Simulation summary

MgPd5Ga [P4/mmm, #123] was studied in r2SCAN meta-GGA (remark: metallic, and in good metals electrons carry most of the heat), where its ratio of bulk to shear moduli (K/G) equals 4.08, its longitudinal elastic wave velocity (vl) equals 4.47 km/s, its shear sound velocity equals 1.92 km/s, its average acoustic velocity equals 2.17 km/s, its characteristic Debye temperature Θ equals 257 K and its minimum lattice thermal conductivity κ_min equals 0.73 W/(m·K). SrIrZnSn [R3m, #160] was studied in r2SCAN meta-GGA (remark: metallic, and in good metals electrons carry most of the heat), where its ratio of bulk to shear moduli (K/G) equals 2.33, its longitudinal elastic wave velocity (vl) equals 3.69 km/s, its shear sound velocity equals 1.93 km/s, its average acoustic velocity equals 2.16 km/s, its characteristic Debye temperature Θ equals 222 K and its minimum lattice thermal conductivity κ_min equals 0.50 W/(m·K). Within r2SCAN+rVV10, Ca2Au2Bi [Cmmm] (remark: metallic, and in good metals electrons carry most of the heat) is found to have a ratio of bulk to shear moduli (K/G) of 2.44, a longitudinal elastic wave velocity (vl) of 3.11 km/s, a shear sound velocity of 1.60 km/s, an average acoustic velocity of 1.79 km/s, a characteristic Debye temperature Θ of 183 K and a minimum lattice thermal conductivity κ_min of 0.41 W/(m·K). KVO2(SeO4)·3H2O [P2_1, #4] was studied in r2SCAN meta-GGA, where its ratio of bulk to shear moduli (K/G) equals 1.78, its longitudinal elastic wave velocity (vl) equals 4.51 km/s, its shear sound velocity equals 2.55 km/s, its average acoustic velocity equals 2.84 km/s, its characteristic Debye temperature Θ equals 380 K and its minimum lattice thermal conductivity κ_min equals 1.1 W/(m·K). Within r2SCAN+U, La3Ti3O8Se2 [P2_1/m, #11] is found to have a ratio of bulk to shear moduli (K/G) of 2.19, a longitudinal elastic wave velocity (vl) of 5.63 km/s, a shear sound velocity of 3.00 km/s, an average acoustic velocity of 3.35 km/s, a characteristic Debye temperature Θ of 397 K and a minimum lattice thermal conductivity κ_min of 1.0 W/(m·K). Sr6Bi2ON [Fm-3m, #225] was studied in r2SCAN+rVV10 (remark: metallic, and in good metals electrons carry most of the heat), where its ratio of bulk to shear moduli (K/G) equals 1.43, its longitudinal elastic wave velocity (vl) equals 3.92 km/s, its shear sound velocity equals 2.35 km/s, its average acoustic velocity equals 2.60 km/s, its characteristic Debye temperature Θ equals 257 K and its minimum lattice thermal conductivity κ_min equals 0.53 W/(m·K). Within r2SCAN meta-GGA, Ba3Ir2O9 [R-3c] is found to have a ratio of bulk to shear moduli (K/G) of 2.47, a longitudinal elastic wave velocity (vl) of 3.99 km/s, a shear sound velocity of 2.05 km/s, an average acoustic velocity of 2.29 km/s, a characteristic Debye temperature Θ of 279 K and a minimum lattice thermal conductivity κ_min of 0.75 W/(m·K). Within r2SCAN+U, Sr3LaMn2Ti2O12 [R-3m] is found to have a ratio of bulk to shear moduli (K/G) of 1.60, a longitudinal elastic wave velocity (vl) of 7.70 km/s, a shear sound velocity of 4.49 km/s, an average acoustic velocity of 4.98 km/s, a characteristic Debye temperature Θ of 653 K and a minimum lattice thermal conductivity κ_min of 1.8 W/(m·K). Within r2SCAN+rVV10, Hg2Ge2As3P [C2] (remark: metallic, and in good metals electrons carry most of the heat) is found to have a ratio of bulk to shear moduli (K/G) of 2.04, a longitudinal elastic wave velocity (vl) of 4.01 km/s, a shear sound velocity of 2.18 km/s, an average acoustic velocity of 2.44 km/s, a characteristic Debye temperature Θ of 251 K and a minimum lattice thermal conductivity κ_min of 0.56 W/(m·K). Within r2SCAN meta-GGA, Sc4Cu2ZnGa [R-3m, #166] (remark: metallic, and in good metals electrons carry most of the heat) is found to have a ratio of bulk to shear moduli (K/G) of 2.04, a longitudinal elastic wave velocity (vl) of 5.37 km/s, a shear sound velocity of 2.93 km/s, an average acoustic velocity of 3.27 km/s, a characteristic Debye temperature Θ of 372 K and a minimum lattice thermal conductivity κ_min of 0.92 W/(m·K). Within r2SCAN meta-GGA, K2Be2Si3O9 [P2_1/c, #14] is found to have a ratio of bulk to shear moduli (K/G) of 1.58, a longitudinal elastic wave velocity (vl) of 7.44 km/s, a shear sound velocity of 4.36 km/s, an average acoustic velocity of 4.83 km/s, a characteristic Debye temperature Θ of 615 K and a minimum lattice thermal conductivity κ_min of 1.6 W/(m·K). Within r2SCAN meta-GGA, SrLaSn [P6_3/mmc, #194] (remark: metallic, and in good metals electrons carry most of the heat) is found to have a ratio of bulk to shear moduli (K/G) of 2.06, a longitudinal elastic wave velocity (vl) of 3.39 km/s, a shear sound velocity of 1.84 km/s, an average acoustic velocity of 2.05 km/s, a characteristic Debye temperature Θ of 189 K and a minimum lattice thermal conductivity κ_min of 0.38 W/(m·K).